With hybrid DFT (HSE06), we obtain for a Si dangling bond (backed by three C) near the interface of SiO2 on the polar faces of 4H-SiC (model 3) (0.6 Å into the 4H-SiC from interface 1, the Si face, (0001), of 4H-SiC against SiO2, total charge 0, reaction: Si• + NH3 → Si-NH2 + H) (remark: one path at one site in one model; the dangling bond's spin starts on another atom; the bonds that change differ from those named; the released atom ends up bonded, not free; not checked against measurements) a relative energy of the initial state (zero: separated neutral dangling bond and NH₃ gas molecule) of -0.82 eV, a saddle-point energy relative to the neutral dangling bond and NH₃ at infinite separation of -0.06 eV and an energy change from the isolated neutral dangling bond and gaseous NH₃ to the final state of -1.75 eV.